DFT results

DFT (r2SCAN) gives half-Heusler RhTiSb a conduction-band density of states effective mass of 1.55 m_e, an electron effective mass in the lightest direction of 0.72 m_e, a largest principal value of the conduction-band effective mass tensor of 0.72 m_e, an interband spacing to the next-higher band at the electron band edge of 0.24 eV, a m*_DOS,h of 3.05 m_e and a m_h* along the lightest direction of 0.94 m_e.